Calculated properties

compound, symmetry, system, functional, result
Hg1 S2 Tl2, No. 2, -, r2SCAN+rVV10, density 8.04 g/cm3; decomposition energy ΔE_d (compound minus competing phases) 43 meV atom⁻¹; cohesive energy E_c 2.63 eV/atom
Cs2ThO3, Cmc21, temperature: 300, "Boltzmann equation in PET-MAD, on a structure that the potential relaxed and DFT didn't", mean frequency-normalised phonon linewidth at 300 K from MLIP-based Boltzmann transport 9.42 %